Simulation summary

1. Ti2Sn [P63/mmc], W-for-Sn substitution, 1 out of 12: HSEsol density of states within about 0.4 eV of the Fermi energy 0.617 states/eV per atom
2. La2AgGa2 [C2/m]: GGA-PBEsol density of states within about 0.4 eV of the Fermi energy 0.866 states/eV per atom
3. Ta4NbWP6 [Imm2]: rev-vdW-DF2 density of states within about 0.4 eV of the Fermi energy 0.241 states/eV per atom
4. Cu2ZnAl2 [P2/c], Ga substituting for Zn, 1 in 6: HISS density of states within about 0.4 eV of the Fermi energy 0.176 states/eV per atom
5. WP2 (tungsten diphosphide) [C2/m], Ag-for-W substitution, 6.25% Ag substitution: r²SCAN density of states within about 0.4 eV of the Fermi energy 0.324 states/eV per atom
6. TaWMo2N4 [P-3m1], Mn-for-Mo substitution, 1 out of 8: r2SCAN+rVV10 density of states within about 0.4 eV of the Fermi energy 0.347 states/eV per atom, spin polarization ratio near the Fermi energy 9.75 %, total magnetization of the cell 3.536 μB, maximum local spin moment 3.571 μB
7. TaNb2WS8 [Pmm2], Sb substituting for S (next to 1 Nb and 2 Ta), 1 in 16: rVV10 density of states within about 0.4 eV of the Fermi energy 0.566 states/eV per atom
8. HfNiAl [P-62m], Au substituting for Ni (6-fold site), 1 in 9: DFT-LDA density of states within about 0.4 eV of the Fermi energy 0.473 states/eV per atom
9. Sc8As3Te4S [R-3m], neutral As vacancy, supercell of 32 atoms: GGA-PBEsol density of states within about 0.4 eV of the Fermi energy 0.522 states/eV per atom
10. ZrGaAl2 [I4/mmm], neutral Al vacancy, supercell of 36 atoms: r2SCAN+SOC density of states within about 0.4 eV of the Fermi energy 0.362 states/eV per atom
11. Mg6InBi5 [P-1]: HSE density of states within about 0.4 eV of the Fermi energy 0.303 states/eV per atom
12. Ca2ScMoO6 [C2/m], vanadium-for-Mo substitution, 1 out of 4: r²SCAN density of states within about 0.4 eV of the Fermi energy 0.226 states/eV per atom, spin polarization ratio near the Fermi energy 81.75 %, total magnetization of the cell 3 μB, maximum local spin moment 0.867 μB
13. ZrNbSb [I4/mmm], neutral Zr-on-Nb antisite, 30-atom cell: MGGAC density of states within about 0.4 eV of the Fermi energy 0.492 states/eV per atom
14. YB2C [Pbam], P substituting for B (next to 1 B and 2 C), 1 in 16: GGA-PBEsol density of states within about 0.4 eV of the Fermi energy 0.221 states/eV per atom
15. Hf2TiCu4Si4 [C2/m], neutral Cu-on-Si antisite defect (next to 6 Cu, 2 Hf and 1 Ti), supercell of 33 atoms: GGA-PBEsol density of states within about 0.4 eV of the Fermi energy 0.429 states/eV per atom
16. MgZr6Sn [P-6m2], neutral Zr vacancy (site 2 of 2), supercell of 24 atoms: GGA-PBEsol density of states within about 0.4 eV of the Fermi energy 0.996 states/eV per atom